{"compound": "In2Al2NP3", "space_group": "Pmm2", "system": "C substituting for P (site 1 of 2), 1 in 12", "method": "hybrid DFT (HSE06)", "computed energy gap between occupied and unoccupied states [eV]": 0.000}